{"compound": "rhombohedral PbHgO3", "space_group": "R3c, #161", "method": "r2SCAN", "width of the spectral range with hyperbolic behavior [eV]": 0.00, "CIELAB chroma": 1, "L* colour parameter": 53, "colour coordinate a*": 1, "CIE b*": -1, "planar-surface αs [%]": 78}
{"compound": "tetragonal LiMg3Ge", "space_group": "P4/nmm, #129", "method": "r2SCAN", "width of the spectral range with hyperbolic behavior [eV]": 0.30, "CIELAB chroma": 1, "L* colour parameter": 80, "colour coordinate a*": -1, "CIE b*": 0.00, "smallest eigenvalue of the plasma frequency tensor [eV]": 1.05}